With PET-OMAD-S+D3(BJ) (machine-learned potential), we obtain for InGa3SeS3 (space group P3m1) (uniaxially strained by -2% along [0001]) a volume of 21.7 Å³ per atom.